Simulation summary

When a sheet of HfSnTeSSe<sub>2</sub> is calculated with GGA-PBE, the E<sub>mix</sub> (reference: HfSnS<sub>2</sub>Se<sub>2</sub> and HfSnTe<sub>2</sub>Se<sub>2</sub> sheets of the same type) is 5.788 meV atom⁻¹.